α-cristobalite SiO2(101) with 4.9 single silanols per nm², reaction OH* + aniline → NHPh* + H2O (surface group's replacement), 1.63 nm² cell by r2SCAN+rVV10 (remark: not checked against measurements) -> activation energy from the adsorbed state 1.78 eV, transition-state energy relative to the separated reactants 0.97 eV, reverse activation barrier measured from the adsorbed final state 0.99 eV, energetic span of the reaction path, desorption included (largest rise from any state to a later one) 1.78 eV
process e⁻ + SiH2(OSiH3) → SiH2 + SiH3O⁻ (dissociative attachment, gas phase) by CCSD(T)//ωB97X-D3(BJ) (remark: not checked against measurements) -> thermochemical threshold at 0 K 1.24 eV